Calculated properties

[RPBE ΔSCF on r2SCAN+rVV10 geometries] bare Co(0001), surface Co atom (bonded to H and 9 Co, and to Si of the adsorbate; 0.1 Å above the adsorbate-free surface's top heavy atom; one of 6 alike) beside reacted trisilylamine (split into H8NSi3 (on Co) and H (on Co)), coverage 1.19 per nm² (remark: its lab check passed, but had no case like this; its calibration, in a metal, may not carry over; other products may be lower; about the mean of a spin-split line): Co 2p3/2 BE (vs. E_F, one-point calibration to experiment) = 778.35 eV
[r2SCAN ΔSCF on r2SCAN+rVV10 geometries] adsorbate-free CoSi2(111) cut to expose an intact Si-Co-Si sandwich layer, surface Co atom (bonded to 7 Si, and to Si of the adsorbate; 0.4 Å below the adsorbate-free surface's top heavy atom) beside intact adsorbed SiH2(NMe2)2, coverage 0.91 per nm² (remark: its lab check passed, but had no case like this; partly dissociated, with a bond stretched by over 18%; its calibration, in a metal, may not carry over): Co 2p3/2 BE (vs. E_F, one-point calibration to experiment) = 778.65 eV